rev-vdW-DF2 predicts that the band of the bend of OH bonded to Si (mixed with the motion of the slab's own bonds; Si-O stretch of OH bonded to Si; the 3rd highest in wavenumber of 4 such; one mode per cell) at the reacting site before the step O-H* + SiMe3(NMe2) → O-SiMe2(NMe2)* + CH4 on a-SiO2 (4.1 OH/nm²) (simulation cell of 1.5 nm²) (remark: not checked against measurements; one small patch, and a learned potential made the glass; less sure, as it couples to atoms that were held) has an infrared intensity (per cell, field normal to the surface) of 62 km/mol.
GGA-PBEsol predicts that the band of the Si-H stretch of SiH bonded to three Si (2 modes per cell) at the reacting site after the step SbH3(g) → SbH2* + H* (at two bonded surface atoms (bare Si and bare Si)) on otherwise H-covered Si(110) (1.3 nm² cell) (remark: not checked against measurements; the product may have lower forms; rough, from few k-points) has an infrared intensity (per cell, summed over both in-plane directions) of 170 km/mol.